Computed values

According to HSE06 on r²SCAN geometries, an O atom (bonded to 1 In and 2 Ga at 1.88 to 2.13 Å) in InGaZnO4 (amorphous, low density, 4.75 g/cm³) (quenched structure 6, no defects) (remark: such values missed their lab check; a learned potential made the glass) has a ¹⁷O quadrupole coupling C_Q (eQV_zz/h) of 4.27 MHz.